Computed values

Compound & Case & Functional & Remark & Result \\
\hline
Hf-site Zn near the a-HfO2/a-InGa3Zn2O8 interface & 5.6 Å into amorphous HfO2 from interface 2, site bonded to 7 O, E_F at the VBM of amorphous InGa3Zn2O8, vs hcp Zn and hcp Hf & r2SCAN & one site in one model; not converged with the cell's size; not checked against measurements & E_f (q = +2) 9.23 eV; E_f (q = +1) 9.36 eV \\
single H₂O (molecular or dissociated into 2 OH) in a-InZnO (In:Zn = 2:1) & at a site beside a void where it rests at charge 0 as two hydroxyls, with O bonded to In at 2.26 Å, In at 2.27 Å, In at 2.31 Å, and O bonded to Zn at 1.99 Å, In at 2.18 Å, Zn at 2.25 Å, Fermi level at the conduction band minimum, against water vapour & HSE06 & a learned potential made the glass; not checked against measurements, and a related check on crystals missed; without dispersion; one site in one model & E_f (q = 0) -1.61 eV \\
V_O defect in the interface region of Al2SiO5 on GaN(0001) & Al2SiO5/GaN interface #2 (N-polar, (000-1)), 4.8 Å on the amorphous Al2SiO5 side, bonded to 3 Al, E_F at the valence-band top of GaN, O2 molecules as reference & r2SCAN & one site in one model; not checked against measurements & E_f (q = +1) 3.95 eV \\
interstitial-type O defect near the boundary of non-crystalline HfO2 on non-crystalline InGaZn4O7 & amorphous InGaZn4O7 layer, 1.0 Å away from interface 2, bonded to 2 oxygen when the charge is +2, and to 2 hafnium and 1 zinc when it is -2, Fermi level at the top of the valence band of amorphous InGaZn4O7, with respect to O2 molecules & r2SCAN & one site in one model; not checked against measurements & E_f (q = +2) 0.33 eV; E_f (q = +1) 0.77 eV \\
SiH2I adsorbed on the mixed cobalt/silicon-terminated (100) face of CoSi already covered with 8.5 chlorine atoms per square nanometer & supercell area of 1.17 nm² & r2SCAN+rVV10//rev-vdW-DF2 & the same calculation in rev-vdW-DF2 missed its lab check on clean surfaces; the surface itself rearranges; the layer rearranges into a higher form than its reference, and a lower one may exist; the slab's lower magnetic state isn't used & reaction energy to form it from the gases SiH4, HI and H2 -0.59 eV; adsorption energy penalty vs. the clean surface (positive = weaker binding) 2.43 eV \\
a-In-Ga-Zn-O (In:Ga:Zn = 2:1:1) containing an O_i defect & site hosting a peroxo group at defect charge 0, one O neighboring Ga at 2.01 Å and In at 2.18 Å, its partner three In at 2.20, 2.21 and 2.60 Å, Fermi level at the bottom of the conduction band, with respect to 1/2 O2 & HSE06 (relaxed in HSE06) & a learned potential made the glass; not checked against measurements, and a related check on crystals missed; one site in one model; includes a lasting rearrangement of the glass & E_f (q = -2) -0.74 eV \\
CCCHCHO adsorbed on Ir(100) & - & optB88-vdW//rev-vdW-DF2 & the same calculation in rev-vdW-DF2 missed its lab check & reaction energy to form it from the gases CH4, H2O and H2 4.27 eV \\
Ti(C6H6) adsorbate on the Si/Ti-terminated Ti5Si3(0001) facet & - & r2SCAN+rVV10//rev-vdW-DF2 & the same calculation in rev-vdW-DF2 missed its lab check; run without spin, with rev-vdW-DF2's change with spin added; the program warned about an electronic state & formation energy referenced to solid Ti and gas-phase CH4 and H2 4.79 eV \\
a-In-Ga-Zn-O (In:Ga:Zn = 2:2:1) containing an Cl_i defect & at a site where it rests at charge -1 as a chloride ion, with Cl bonded to In at 2.54 Å, Fermi level at the conduction band minimum, against ½Cl2 & HSE06 (relaxed in HSE06) & a learned potential made the glass; not checked against measurements; one site in one model; includes a lasting rearrangement of the glass & E_f (q = -1) -1.48 eV \\
CH2OH adsorbed on Al-terminated Ni2Al3(10-11) & - & RPBE//rev-vdW-DF2 & the same calculation in rev-vdW-DF2 missed its lab check & reaction energy to form it from the gases CH4, H2O and H2 0.80 eV \\
CHCHCHCHCHCCHCH on Al/Cu-terminated η2-CuAl(001) (axis setting b < c < a) & - & RPBE//rev-vdW-DF2 & the same calculation in rev-vdW-DF2 missed its lab check & ΔE_f [CH4(g)/H2(g) reference] 11.42 eV \\
c-CCH(O)CH2CH2CHCHCH2CH2/Rh(100) & - & rev-vdW-DF2 & this method missed its lab check & reaction energy to form it from the gases H2O, CH4 and H2 6.26 eV \\
adsorbed Al(C2H5)3I on the Al-terminated ZrAl3(110) slab in the D0₂₃ structure & - & r2SCAN+rVV10//rev-vdW-DF2 & the same calculation in rev-vdW-DF2 missed its lab check & formation energy (reference phases: Al(s), CH4(g), HI(g), H2(g)) 1.99 eV \\
CH3C(C)C(C)CH2 adsorbate on the Al/Ru-terminated RuAl(110) facet & - & optB88-vdW//rev-vdW-DF2 & the same calculation in rev-vdW-DF2 missed its lab check & ΔE_f [CH4(g)/H2(g) reference] 6.08 eV \\
N(CH3)2 adsorbed on Pt(111) & - & r2SCAN+rVV10//rev-vdW-DF2 & the same calculation in rev-vdW-DF2 missed its lab check & reaction energy to form it from the gases CH4, NH3 and H2 1.51 eV \\
As vacancy in the interfacial region between Al2O3 and the In-terminated InAs(001) substrate & 8.2 Å into the InAs from interface 2, the lower cation-terminated (001) face of InAs against Al2O3, at a site bonded to 4 In, Fermi level at the VBM of InAs, against grey As & r2SCAN & one site in one model; a charge may be bound only by the small cell; not checked against measurements & E_f (q = -2) 4.16 eV \\
atomic H on mixed-terminated (Al/Ni) NiAl(110) precovered with 3.2 CH2CHCH2 species per nm² & supercell area of 0.94 nm² & optB88-vdW//rev-vdW-DF2 & the same calculation in rev-vdW-DF2 missed its lab check on clean surfaces; the layer rearranges into a lower form than its reference & E_f [reference species: H2(g)] -0.34 eV; adsorption energy penalty vs. the clean surface (positive = weaker binding) -0.09 eV \\
a-In-Ga-Zn-O (In:Ga:Zn = 2:1:2) containing an Cl_i defect & site in which it sits as a chloride ion with charge -1, bond lengths Cl–Zn 2.36/2.46 Å and Cl–In 2.64 Å, Fermi level at E_CBM, μ_Cl = ½E_tot(Cl2) & DD-PBE0 & a learned potential made the glass; not checked against measurements; one site in one model & E_f (q = -1) -0.63 eV \\
interstitial carbon close to the interface of Al2O3 with the (0001) face of 4H-SiC & 3.1 Å into the amorphous Al2O3 from interface 1, the Si face, (0001), of 4H-SiC against Al2O3, bonded to 1 Al + 2 O at charge +2, bonded to 4 Al at charge -4, Fermi level at the VBM of 4H-SiC, against graphite & r2SCAN & one site in one model; not checked against measurements & E_f (q = 0) 4.08 eV; E_f (q = -1) 5.42 eV \\
O-vacancy defect near the interface of an amorphous La2O3 film on amorphous SiO2 & depth 6.1 Å in a-La2O3 from interface 1, site with 4 La bonds, Fermi level at the a-La2O3 valence-band maximum, referenced to O2 molecules & r2SCAN & one site in one model; includes a wider rearrangement of the stack; not converged with the cell's size; not checked against measurements & E_f (q = +1) 2.94 eV \\
interstitial H near the SiO2/4H-SiC interfaces on both polar faces (model 3) & 0.1 Å into the amorphous SiO2 from interface 2, the C face, (000-1), of 4H-SiC against SiO2, bonded to 1 C at charge +1, bonded to 1 Si at charge -1, Fermi level at the VBM of 4H-SiC, against H2 molecules & HSE06 & one site in one model; its depth differs with its charge; not checked against measurements & E_f (q = -1) 3.80 eV \\
SiH3SiH2* on Si-terminated CoSi2(111) at a preadsorbed Cp coverage of 2.7 nm⁻² & supercell area of 1.49 nm² & RPBE//rev-vdW-DF2 & the same calculation in rev-vdW-DF2 missed its lab check on clean surfaces; the layer rearranges into a higher form than its reference, and a lower one may exist; the search may have missed a lower arrangement of the layer & ΔE_f [SiH4(g)/H2(g) reference] 0.20 eV \\
adsorbed Ni(NO) on Ni–Si-terminated NiSi(010) (lattice constants ordered b < a < c) & - & RPBE//rev-vdW-DF2 & the same calculation in rev-vdW-DF2 missed its lab check & formation energy (reference phases: Ni(s), NH3(g), H2O(g), H2(g)) 2.24 eV \\
NH2NH adsorbed on Mo(110) precovered with 1.8 CH2CHCHCH2 per nm² & 1.12 nm² cell & rev-vdW-DF2 & this method missed its lab check on clean surfaces; the layer has a lower arrangement that the search missed & ΔE_f [NH3(g)/H2(g) reference] -0.04 eV; adsorption energy penalty vs. the clean surface (positive = weaker binding) 0.34 eV \\